DFT results

Q: What does r2SCAN-D4//PBE0-D3(BJ) give for the gas-phase reaction LaCl3(C2H4) → LaCl3 + C2H4 (remark: not checked against measurements)?
A: The bond-breaking enthalpy at 298 K is 58.5 kJ/mol.

Task: estimate the PBE0-D3(BJ)/SMD//B3LYP-D4 with no outer waters result for the aqueous equilibrium [MoOF3(OH)(H2O)] + HF ⇌ [MoOF4(H2O)] + H2O (remark: not checked against measurements, and ωB97M-V/SMD's mean absolute error on binding constants is 8.1 log units).
Answer: common logarithm of the reaction equilibrium constant at 25 °C 0.5

Q: What does rev-vdW-DF2//r2SCAN+rVV10 give for the reaction GeCl4(g) → GeCl3* + Cl* (dissociative adsorption) at two bonded surface atoms (bare Ge and bare Ge) on otherwise H-covered Ge(110) (1.36 nm² cell) (remark: r2SCAN+rVV10 missed its lab check on barriers)?
A: The barrier height referenced to the adsorbed state is 0.25 eV, the ΔE‡ measured from the infinitely separated reactants is -0.10 eV, the activation energy for the back reaction is 1.84 eV and the energetic span of the reaction path (largest rise from any state to a later one) is 0.25 eV.

Q: What does r2SCAN give for a Ga atom (bonded to 4 O; 3.55 Å from the defect) at an O vacancy holding one H (charge +1; as H on metal; the missing O was bonded to 1 Ga and 3 Zn; nearest metals Zn at 1.8 Å, Zn at 1.9 Å, Zn at 2.6 Å, Ga at 3.0 Å and In at 3.4 Å) in amorphous InGaZnO4 (remark: not checked against measurements; a learned potential made the glass; without the cell's charged background, about 0.2 eV higher per unit of positive charge; with the core hole its sign may differ)?
A: The initial-state ΔBE(Ga 1s) vs. the Ga mean in the defect-free film is 0.06 eV and the initial-state ΔBE(Ga 1s) vs. the same atom without the defect is -0.15 eV.

Q: What does r2SCAN give for Al substituting for Cu at the metastable form of the coincidence interface of Al-terminated θ-CuAl2(001) with Ta-terminated WC-type TaN(0001) (Γ = 1/1.08 nm⁻² (antisite atoms), 3:15 surface-cell registry, azimuthal rotation 15°, TaN strained 0.1% and -3.7%) (remark: not checked against measurements; an idealized interface, with no sites tried inside the TaN; the clean interface may be only metastable; the fracture surfaces are metastable; a lower, rearranged form on a fracture surface isn't counted; the host has moments that may be an artifact; the conductor would break within itself first)?
A: The ΔE_seg (free surface) for an antisite atom moving from a bulk CuAl2 substitutional site onto the CuAl2 fracture surface, negative if bound is -0.53 eV.

Task: estimate the HSE06-D3(BJ)//r2SCAN+rVV10 result for the reaction GaCl2* + F* → Ga vacancy + GaFCl2(g) at a top Ga atom (originally bonded to 5 F) on amorphous GaF3 (a-GaF3) (simulation cell with a 1.39 nm² cross-section parallel to the surface) (remark: not checked against measurements; a state may be metastable; one site of one small amorphous model).
Answer: desorption energy of the volatile etch product 2.52 eV

Task: estimate the transition-state theory on rev-vdW-DF2//r2SCAN+rVV10 result for MoO2Cl2 adsorbed on a full inhibitor layer of acetylacetone (enol) (bound by Hacac + OH* → C5H7O2* + H2O; 3.3 per nm²) on non-crystalline HfO2 with 6.7 surface OH groups per square nanometer (1.19 nm² supercell, gas pressure 10 Pa) (remark: not checked against measurements; one patch of a glass that a learned potential made; with estimated vibrations).
Answer: log10 of the equilibrium fractional coverage by the intact molecule at 400 °C, ignoring reactions -9.2

Task: estimate the r2SCAN-D4//ωB97X-D3(BJ) result for the gas-phase dissociative ionization e⁻ + Hf(EtCp)(NMe2)3 → Hf(EtCp)(NMe2)2⁺ (rearranged) + NMe2 + 2 e⁻ (remark: not checked against measurements).
Answer: thermochemical onset at 0 K 8.53 eV

Task: estimate the binary-encounter-Bethe (BEB) theory on Hartree-Fock orbitals with an ωB97M-V threshold result for gaseous Me2SO (name: dimethyl sulfoxide) (remark: not checked against measurements).
Answer: total electron impact ionisation cross-section at 10 eV 0.142 Å², total electron impact ionisation cross-section at 12 eV 0.466 Å², total electron impact ionisation cross-section at 15 eV 1.11 Å², total electron impact ionisation cross-section at 20 eV 3.04 Å², total electron impact ionisation cross-section at 30 eV 6.32 Å² and total electron impact ionisation cross-section at 50 eV 9.30 Å²

Task: estimate the PBE0-D3(BJ)//ωB97X-D3(BJ) result for the protolysis reaction TaCl5(g) + (CH3)3CNH2(g) → Ta((CH3)3CNH)Cl4(g) + HCl(g) (remark: the same calculation in ωB97M-V missed its lab check on activation energies).
Answer: 298 K activation enthalpy for the singlet channel measured from the separated-reactant asymptote 24.7 kJ/mol

Task: estimate the r2SCAN+rVV10 with PBEsol's Born charges and ε∞ result for Ti- and O-deficient BaTiO3 perovskite (1 V_Ti and 2 V_O in 8 formula units) (stress-free monoclinic cell (Cm), most stable ordering examined, a ≤ b ≤ c in pseudocubic notation, constant-strain values for one domain at 0 K) (remark: this method missed its lab check; the cell is polar, so this may be a frozen ferroelectric's response).
Answer: average static dielectric constant 59.8, static εr (E ∥ a) 71.5, static permittivity in the b direction 71.5 and static dielectric constant along c 36.4

Task: estimate the r2SCAN+rVV10 result for HfCp(NMe2)3 adsorbed on amorphous Si2N2O with 1.7 NH2, 3.4 OH and 3.4 NH per nm² (undissociated, 0.85 molecules/nm²) (remark: one small patch, and a learned potential made the glass; the surface is metastable, as it has a lower form).
Answer: Bader charge on the adsorbate (net, positive for electron loss) 0.02 e and adsorbate-induced shift of the vacuum level -0.03 eV

Task: estimate the ωB97M-V without VV10//ωB97X-D3(BJ) result for gaseous GaCl3(OMe2) (name: trichloro(dimethyl ether)gallium) (remark: not checked against measurements).
Answer: α_iso (static, electronic) 14.7 Å³

Task: estimate the RPBE result for a single Au adatom on clean TiN(100) (unreacted on the surface) (remark: the same calculation in r2SCAN+rVV10 missed its lab check).
Answer: adsorption energy relative to the isolated gas-phase atom (positive = exothermic) 2.07 eV

Task: estimate the transition-state theory on r2SCAN+rVV10 (no better than guessing on published processes) result for the initial uptake of MoO2Cl2 after the inhibitor butyl(dimethylamino)dimethylsilane (100 Pa; a full layer wherever it stays) on clean Mo(110) surface versus an a-SiO2 surface with 4.1 OH groups per nm² (at 10 Pa precursor) (remark: this method missed its lab check on sticking probabilities; first steps on ideal surfaces, not a film's selectivity; one patch of a glass that a learned potential made; the slab has a lower form; this approach missed its lab check on selectivity; uptake on Mo(110) is rough; uptake on SiO2 may be too high).
Answer: lg of the substrate-to-substrate uptake rate ratio, Mo(110) divided by SiO2, T = 250 °C 8.5 and lg of the substrate-to-substrate uptake rate ratio, Mo(110) divided by SiO2, T = 400 °C 7.6

Q: What does DD-PBE0 on HSE06 geometries give for Hf_i in diamond cubic elemental silicon (space group Fd-3m) (charge 0, spin 1, about C3v symmetry, nucleus: Si with 4 Si at 2.35 to 2.36 Å, 5.95 Å from the atom with the most spin, mean of 6 alike) (remark: the ground state is unsure; sensitive to the k-mesh)?
A: The atomic spin population (Voronoi partitioning) is 0.008 electrons.